First-principles data

We ran PET-OMat-S (machine-learned potential) on the potassium lead phosphide K₂Pb₃P (space group R-3m) (remark: doubtful: it relaxed to a cell whose proportions differ from the given one's by over 8%) and found that its bulk modulus B0 is 26 GPa.

We ran GGA-PBE on N₂OTi₂ (space group Cc) and found that its bulk modulus B0 is 211 GPa.

We ran SevenNet-0 (machine-learned potential) on the lanthanum bismuth aluminum oxide La₂BiAlO₆ (space group R-3) and found that its bulk modulus B0 is 125 GPa.

We ran GGA-PBEsol on the barium strontium fluoride BaSr₃F₈ (space group Pm-3m) and found that its bulk modulus B0 is 70 GPa.

We ran GGA-PBEsol on Al₃AsIn₅PSb₆ (space group Pm) and found that its bulk modulus B0 is 49 GPa.

When AlAsInSb (space group Pm) is calculated with PET-OMat-S+D3(BJ) (machine-learned potential), the bulk modulus B0 is 53 GPa.

When the palladium nickel germanide PdNiGe₂ (space group Pmn2₁) is calculated with PET-OMat-S (machine-learned potential), the bulk modulus B0 is 122 GPa.

We ran SevenNet-0+D3(BJ) (machine-learned potential) on the strontium calcium oxide Sr₃Ca₂O₅ (space group C2/m) and found that its bulk modulus B0 is 89 GPa.

When Mg4SSeTe2 (space group Pmm2) is calculated with GGA-PBEsol, the bulk modulus B0 is 43 GPa.

We ran PBE+D3(BJ) on SnGeS2Se2 (space group P21/m) and found that its bulk modulus B0 is 37 GPa.

We ran GGA-PBEsol on C₂SiTi (space group P6₃mc) and found that its bulk modulus B0 is 186 GPa.

We ran SevenNet-0 (machine-learned potential) on GeMg₂O₆Si (space group R3) and found that its bulk modulus B0 is 176 GPa.

We ran SevenNet-l3i5 (machine-learned potential) on Ti2MnCo (space group P4/mmm) and found that its bulk modulus B0 is 207 GPa.

When zinc-blende SiSn is calculated with LDA, the bulk modulus B0 is 65 GPa.

We ran GFN1-xTB (tight binding) on Mo3Se2S4 (space group P1) (remark: doubtful: it relaxed to a cell whose proportions differ from the given one's by over 8%) and found that its bulk modulus B0 is 51 GPa.

We ran SevenNet-0 (machine-learned potential) on HfTiC2 (space group C2/m) and found that its bulk modulus B0 is 252 GPa.

When HfPtS2Se2 (space group Pm) is calculated with MACE-MPA-0+D3(BJ) (machine-learned potential), the bulk modulus B0 is 39 GPa.

When Ti3NbC4 (space group Pm-3m) is calculated with r²SCAN, the bulk modulus B0 is 278 GPa.

We ran PET-MAD-S 1.6 (machine-learned potential) on GaGePt₆Si (space group P-6) and found that its bulk modulus B0 is 184 GPa.

We ran GGA-PBEsol on ScInAlBP4 (space group Cm) and found that its bulk modulus B0 is 78 GPa.

We ran LDA on cubic perovskite NbO₃Sr and found that its bulk modulus B0 is 210 GPa.

When NbWSi4 (space group P21/m) is calculated with PET-MAD-S 1.6 (machine-learned potential), the bulk modulus B0 is 176 GPa.

We ran PET-MAD-S 1.6 (machine-learned potential) on intermetallic Cu₆AlSn (space group Pmm2) and found that its bulk modulus B0 is 121 GPa.

We ran MACE-MPA-0 (machine-learned potential) on the aluminum indium oxide AlIn₃O₆ (space group R3) and found that its bulk modulus B0 is 165 GPa.

We ran PET-OMAD-S (machine-learned potential) on TaNb4VN6 (space group Amm2) and found that its bulk modulus B0 is 300 GPa.

When GeN₄SiSn (space group P2₁/m) is calculated with LDA, the bulk modulus B0 is 186 GPa.

When Ba₂O₅S (space group C2/m) is calculated with SevenNet-l3i5 (machine-learned potential), the bulk modulus B0 is 34 GPa.

We ran MACE-MPA-0 (machine-learned potential) on GaSc2InO6 (space group R3) and found that its bulk modulus B0 is 166 GPa.

When the zirconium platinum palladium germanide Zr₄PtPd₃Ge₄ (space group Pm) is calculated with PET-OMat-S (machine-learned potential), the bulk modulus B0 is 150 GPa.

When Ag2AlInCl8 (space group P-1) is calculated with PBE+D3(BJ), the bulk modulus B0 is 20 GPa.

We ran GGA-PBEsol on MgFeF4 (space group Cmmm) and found that its bulk modulus B0 is 106 GPa.

We ran MACE-MPA-0 (machine-learned potential) on intermetallic Nb₂Mo₃ (space group C2/m) and found that its bulk modulus B0 is 269 GPa.